Computed values

Compound & Space group & System & Theory & Total net spin on lithium atoms [electrons] & Total net spin on oxygen atoms [electrons] & Total net spin on zinc atoms [electrons] \\
\hline
wurtzite ZnO & P63mc & Li on Zn's site next to a vacancy of Zn, charge -2, spin 1/2, about C1 symmetry & HSE & 0.00 & 0.99 & 0.01 \\